DFT results

Task: estimate the DFT (r2SCAN) result for wz-ZnO with a cation-site Cd concentration of 4.17% (no applied stress, one SQS realization with cell contents Zn46Cd2O48, uniformly poled (one domain)) (remark: not checked against measurements).
Answer: piezoelectric constant e33 1.28 C/m², piezoelectric constant e31 -0.64 C/m², piezoelectric constant e15 -0.50 C/m² and piezoelectric constant e31,f of a clamped film -1.31 C/m²

Task: estimate the DFT (PBEsol) result for wz-Al0.67Sc0.33N with a cation-site Ga concentration of 16.7% ((0001) thin film under -3% biaxial strain, one quasirandom Al24Sc16Ga8N48 supercell, monodomain state) (remark: not checked against measurements).
Answer: piezoelectric constant e33 1.33 C/m², piezoelectric constant e31 -0.76 C/m², piezoelectric constant e15 -0.48 C/m² and piezoelectric constant e31,f of a clamped film -1.40 C/m²

Q: What does hybrid DFT (HSE06) give for Li-Nb co-doped wurtzite GaN with 16.7% Li and 16.7% Nb on the cation sites (no applied stress, one SQS realization with cell contents Ga32Li8Nb8N48, uniformly poled (one domain)) (remark: not checked against measurements)?
A: The piezoelectric constant e33 is 0.77 C/m², the piezoelectric constant e31 is -0.34 C/m², the piezoelectric constant e15 is -0.17 C/m² and the piezoelectric constant e31,f of a clamped film is -0.67 C/m².

Q: What does DFT (LDA) give for Mg-Zr co-doped wurtzite Al0.75Sc0.25N with 2.08% Mg and 2.08% Zr on the cation sites (no applied stress, one SQS realization with cell contents Al34Sc12ZrMgN48, uniformly poled (one domain)) (remark: not checked against measurements)?
A: The piezoelectric constant e33 is 2.52 C/m², the piezoelectric constant e31 is -0.78 C/m², the piezoelectric constant e15 is -0.30 C/m² and the piezoelectric constant e31,f of a clamped film is -2.33 C/m².

Q: What does DFT (PBEsol) give for wurtzite AlN with Er on 41.7% of the cation sites (stress-free, one quasi-random Al28Er20N48 cell, single domain) (remark: not checked against measurements)?
A: The piezoelectric constant e33 is 2.31 C/m², the piezoelectric constant e31 is -0.74 C/m², the piezoelectric constant e15 is -0.34 C/m² and the piezoelectric constant e31,f of a clamped film is -2.28 C/m².

Q: What does DFT (PBEsol) give for the polar Pca2₁ phase of ZrO2 with 3.12 cat.% Ba and compensating vacancies on 1.56% of O sites (film orientation (111), biaxial strain +1%, alloy model: one Zr31BaO63 SQS, domain state: single, tensor axes: 1 = long axis, 3 = P direction from the fluorite reference) (remark: not checked against measurements)?
A: The piezoelectric constant e33 is -1.42 C/m², the piezoelectric constant e31 is -1.80 C/m², the piezoelectric constant e32 is -1.95 C/m², the piezoelectric constant e15 is -0.34 C/m² and the piezoelectric constant e24 is 0.68 C/m².

Task: estimate the DFT (r2SCAN) result for wurtzite Al0.75Sc0.25N:Zr with 6.25% cation-site substitution and 2.08% of cation sites vacant for charge compensation ((0001) thin film under -2% biaxial strain, one quasirandom Al32Sc12Zr3N48 supercell, monodomain state) (remark: not checked against measurements).
Answer: piezoelectric constant e33 2.14 C/m², piezoelectric constant e31 -0.71 C/m², piezoelectric constant e15 -0.35 C/m² and piezoelectric constant e31,f of a clamped film -1.83 C/m²

Task: estimate the r2SCAN+rVV10 result for wz-BeO with a cation-site Zn concentration of 8.33% (no applied stress, one SQS realization with cell contents Be44Zn4O48, uniformly poled (one domain)) (remark: not checked against measurements).
Answer: piezoelectric constant e33 0.41 C/m², piezoelectric constant e31 -0.24 C/m², piezoelectric constant e15 -0.09 C/m² and piezoelectric constant e31,f of a clamped film -0.33 C/m²

Q: What does DFT (r2SCAN) give for wurtzite AlN with Mg on 16.7% of the cation sites and Hf on 16.7% of the cation sites ((0001) film at 0% biaxial strain, one quasi-random Al32Mg8Hf8N48 cell, single domain) (remark: not checked against measurements)?
A: The piezoelectric constant e33 is 2.28 C/m², the piezoelectric constant e31 is -0.65 C/m², the piezoelectric constant e15 is -0.27 C/m² and the piezoelectric constant e31,f of a clamped film is -1.81 C/m².

Q: What does DFT (PBEsol) give for Mg-Hf co-doped wurtzite AlN with 8.33% Mg and 8.33% Hf on the cation sites ((0001) thin film under -1% biaxial strain, one quasirandom Al40Mg4Hf4N48 supercell, monodomain state) (remark: not checked against measurements)?
A: The piezoelectric constant e33 is 1.76 C/m², the piezoelectric constant e31 is -0.74 C/m², the piezoelectric constant e15 is -0.40 C/m² and the piezoelectric constant e31,f of a clamped film is -1.41 C/m².

Q: What does DFT (LDA) give for polar orthorhombic (Pca21) HfO2 with Lu on 3.12% of the cation sites and Nb on 3.12% of the cation sites (stress-free, one quasi-random Hf30LuNbO64 cell, single domain, axis 1 the long one and 3 along the polarization as counted from fluorite) (remark: not checked against measurements)?
A: The piezoelectric constant e33 is -1.46 C/m², the piezoelectric constant e31 is -1.33 C/m², the piezoelectric constant e32 is -1.37 C/m², the piezoelectric constant e15 is -0.17 C/m² and the piezoelectric constant e24 is 0.73 C/m².

Task: estimate the DFT (PBEsol) result for wurtzite Al0.75Sc0.25N with Ga on 8.33% of the cation sites ((0001) film at +1% biaxial strain, one quasi-random Al32Sc12Ga4N48 cell, single domain) (remark: not checked against measurements).
Answer: piezoelectric constant e33 2.55 C/m², piezoelectric constant e31 -0.69 C/m², piezoelectric constant e15 -0.22 C/m² and piezoelectric constant e31,f of a clamped film -2.22 C/m²

Q: What does DFT (PBEsol) give for Mg-Ti co-doped wurtzite GaN with 16.7% Mg and 16.7% Ti on the cation sites (no applied stress, one SQS realization with cell contents Ga32Mg8Ti8N48, uniformly poled (one domain)) (remark: not checked against measurements)?
A: The piezoelectric constant e33 is 1.14 C/m², the piezoelectric constant e31 is -0.44 C/m², the piezoelectric constant e15 is -0.24 C/m² and the piezoelectric constant e31,f of a clamped film is -0.89 C/m².

Task: estimate the hybrid DFT (HSE06) result for the polar Pca2₁ phase of HfO2 with 6.25 cat.% Y and compensating vacancies on 1.56% of O sites (zero stress, single Hf30Y2O63 SQS, single domain, axis 1 ∥ long axis, axis 3 ∥ P (fluorite reference)) (remark: not checked against measurements).
Answer: piezoelectric constant e33 -1.20 C/m², piezoelectric constant e31 -1.62 C/m², piezoelectric constant e32 -1.33 C/m², piezoelectric constant e15 -0.27 C/m² and piezoelectric constant e24 0.51 C/m²

Q: What does DFT (PBEsol) give for the polar Pca2₁ phase of HfO2 with 3.12 cat.% Ba and compensating vacancies on 1.56% of O sites (film orientation (111), biaxial strain -2%, alloy model: one Hf31BaO63 SQS, domain state: single, tensor axes: 1 = long axis, 3 = P direction from the fluorite reference) (remark: not checked against measurements)?
A: The piezoelectric constant e33 is -1.84 C/m², the piezoelectric constant e31 is -1.26 C/m², the piezoelectric constant e32 is -1.74 C/m², the piezoelectric constant e15 is -0.15 C/m² and the piezoelectric constant e24 is 0.65 C/m².

Q: What does DFT (r2SCAN) give for wz-ZnO with a cation-site Be concentration of 25% (no applied stress, one SQS realization with cell contents Zn36Be12O48, uniformly poled (one domain)) (remark: not checked against measurements; functionals disagree widely)?
A: The piezoelectric constant e33 is 1.00 C/m².

Task: estimate the DFT (PBEsol) result for the polar Pca2₁ phase of Hf0.5Zr0.5O2 with 12.5 cat.% La and compensating vacancies on 3.12% of O sites (film orientation (001), biaxial strain +2%, alloy model: one Hf14Zr14La4O62 SQS, domain state: single, tensor axes: 1 = long axis, 3 = P direction from the fluorite reference) (remark: not checked against measurements; the polar phase is strongly distorted).
Answer: piezoelectric constant e33 -1.25 C/m², piezoelectric constant e31 -1.78 C/m², piezoelectric constant e32 -1.86 C/m², piezoelectric constant e15 -0.12 C/m² and piezoelectric constant e24 0.47 C/m²

Task: estimate the hybrid DFT (HSE06) result for Mg-Zr co-doped wurtzite AlN with 25% Mg and 25% Zr on the cation sites (no applied stress, one SQS realization with cell contents Al24Mg12Zr12N48, uniformly poled (one domain)) (remark: not checked against measurements).
Answer: piezoelectric constant e33 3.27 C/m², piezoelectric constant e31 -0.71 C/m², piezoelectric constant e15 -0.24 C/m² and piezoelectric constant e31,f of a clamped film -3.29 C/m²

Task: estimate the r2SCAN+rVV10 result for Y,Gd-codoped polar orthorhombic (Pca2_1) HfO2 with Y on 6.25% and Gd on 6.25% of the cation sites and compensating vacancies on 3.12% of the O sites (zero stress, single Hf28Y2Gd2O62 SQS, single domain, axis 1 ∥ long axis, axis 3 ∥ P (fluorite reference)) (remark: not checked against measurements).
Answer: piezoelectric constant e33 -0.85 C/m², piezoelectric constant e31 -0.39 C/m², piezoelectric constant e32 -1.12 C/m², piezoelectric constant e15 0.15 C/m² and piezoelectric constant e24 0.64 C/m²

Q: What does r2SCAN+rVV10 give for Ca-Hf co-doped wurtzite AlN with 16.7% Ca and 16.7% Hf on the cation sites ((0001) thin film under -1% biaxial strain, one quasirandom Al32Ca8Hf8N48 supercell, monodomain state) (remark: not checked against measurements)?
A: The piezoelectric constant e33 is 1.53 C/m², the piezoelectric constant e31 is -0.79 C/m², the piezoelectric constant e15 is -0.40 C/m² and the piezoelectric constant e31,f of a clamped film is -1.55 C/m².

Task: estimate the hybrid DFT (HSE06) result for the polar o-phase of HfO2 (Pca2_1) with Sn substituting 3.12% of the cations and 1.56% of the O sites left vacant without charge compensation (zero stress, single Hf31SnO63 SQS, single domain, axis 1 ∥ long axis, axis 3 ∥ P (fluorite reference)) (remark: not checked against measurements).
Answer: piezoelectric constant e33 -1.18 C/m², piezoelectric constant e31 -1.89 C/m², piezoelectric constant e32 -1.48 C/m², piezoelectric constant e15 -0.35 C/m² and piezoelectric constant e24 0.53 C/m²

Task: estimate the DFT (LDA) result for wurtzite GaN with Sc on 33.3% of the cation sites ((0001) film at -3% biaxial strain, one quasi-random Ga32Sc16N48 cell, single domain) (remark: not checked against measurements).
Answer: piezoelectric constant e33 0.84 C/m², piezoelectric constant e31 -0.67 C/m², piezoelectric constant e15 -0.47 C/m² and piezoelectric constant e31,f of a clamped film -1.05 C/m²

Q: What does DFT (r2SCAN) give for the polar o-phase of Hf0.5Zr0.5O2 (Pca2_1) with Si substituting 6.25% of the cations and 3.12% of the O sites left vacant without charge compensation (zero stress, single Hf15Zr15Si2O62 SQS, single domain, axis 1 ∥ long axis, axis 3 ∥ P (fluorite reference)) (remark: not checked against measurements; the polar phase is strongly distorted; functionals disagree widely)?
A: The piezoelectric constant e33 is -1.70 C/m².

Q: What does DFT (PBEsol) give for wurtzite Al0.75Sc0.25N with Mg on 8.33% of the cation sites and Hf on 8.33% of the cation sites (stress-free, one quasi-random Al28Sc12Hf4Mg4N48 cell, single domain) (remark: not checked against measurements)?
A: The piezoelectric constant e33 is 2.97 C/m², the piezoelectric constant e31 is -0.79 C/m², the piezoelectric constant e15 is -0.25 C/m² and the piezoelectric constant e31,f of a clamped film is -3.20 C/m².

Q: What does hybrid DFT (HSE06) give for ferroelectric orthorhombic (Pca2_1) Hf0.75Zr0.25O2 with 1.56% uncompensated oxygen vacancies (per O site) (zero stress, single Hf24Zr8O63 SQS, single domain, axis 1 ∥ long axis, axis 3 ∥ P (fluorite reference)) (remark: not checked against measurements)?
A: The piezoelectric constant e33 is -1.45 C/m², the piezoelectric constant e31 is -1.79 C/m², the piezoelectric constant e32 is -1.47 C/m², the piezoelectric constant e15 is -0.29 C/m² and the piezoelectric constant e24 is 0.56 C/m².

Task: estimate the DFT (LDA) result for Li-Ti co-doped wurtzite GaN with 12.5% Li and 25% Ti on the cation sites (no applied stress, one SQS realization with cell contents Ga30Ti12Li6N48, uniformly poled (one domain)) (remark: not checked against measurements; functionals disagree widely).
Answer: piezoelectric constant e33 1.52 C/m²

Q: What does r2SCAN+rVV10 give for the polar Pca2₁ phase of ZrO2 with 3.12 cat.% Ca and compensating vacancies on 1.56% of O sites (film orientation (001), biaxial strain +3%, alloy model: one Zr31CaO63 SQS, domain state: single, tensor axes: 1 = long axis, 3 = P direction from the fluorite reference) (remark: not checked against measurements)?
A: The piezoelectric constant e33 is -2.42 C/m², the piezoelectric constant e31 is -3.68 C/m², the piezoelectric constant e32 is -2.51 C/m², the piezoelectric constant e15 is -0.68 C/m² and the piezoelectric constant e24 is 0.40 C/m².

Q: What does DFT (LDA) give for wz-GaN with a cation-site In concentration of 8.33% ((0001) thin film under -3% biaxial strain, one quasirandom Ga44In4N48 supercell, monodomain state) (remark: not checked against measurements)?
A: The piezoelectric constant e33 is 0.55 C/m², the piezoelectric constant e31 is -0.77 C/m², the piezoelectric constant e15 is -0.49 C/m² and the piezoelectric constant e31,f of a clamped film is -0.91 C/m².

Q: What does DFT (PBEsol) give for wurtzite-structure ZnO alloyed with Mg at 25% cation-site occupancy, Mg atoms filling entire columns along c (single-domain configuration, supercell of Zn36Mg12O48, σij = 0 for all components) (remark: not checked against measurements)?
A: The piezoelectric constant e33 is 1.32 C/m², the piezoelectric constant e31 is -0.63 C/m², the piezoelectric constant e15 is -0.48 C/m² and the piezoelectric constant e31,f of a clamped film is -1.32 C/m².

Task: estimate the r2SCAN+rVV10 result for wurtzite AlN:Hf with 6.25% cation-site substitution and 2.08% of cation sites vacant for charge compensation ((0001) thin film under +3% biaxial strain, one quasirandom Al44Hf3N48 supercell, monodomain state) (remark: not checked against measurements).
Answer: piezoelectric constant e33 2.56 C/m², piezoelectric constant e31 -0.43 C/m², piezoelectric constant e15 -0.12 C/m² and piezoelectric constant e31,f of a clamped film -1.62 C/m²

Task: estimate the DFT (PBEsol) result for the polar Pca2₁ phase of Hf0.5Zr0.5O2 with 6.25 cat.% Ga and compensating vacancies on 1.56% of O sites (film orientation (111), biaxial strain +2%, alloy model: one Hf15Zr15Ga2O63 SQS, domain state: single, tensor axes: 1 = long axis, 3 = P direction from the fluorite reference) (remark: not checked against measurements; functionals disagree widely).
Answer: piezoelectric constant e33 -1.39 C/m²

Task: estimate the DFT (LDA) result for polar orthorhombic (Pca21) HfO2 with Gd on 12.5% of the cation sites and compensating vacancies on 3.12% of the O sites (stress-free, one quasi-random Hf28Gd4O62 cell, single domain, axis 1 the long one and 3 along the polarization as counted from fluorite) (remark: not checked against measurements).
Answer: piezoelectric constant e33 -0.88 C/m², piezoelectric constant e31 0.11 C/m², piezoelectric constant e32 -1.00 C/m², piezoelectric constant e15 0.32 C/m² and piezoelectric constant e24 0.78 C/m²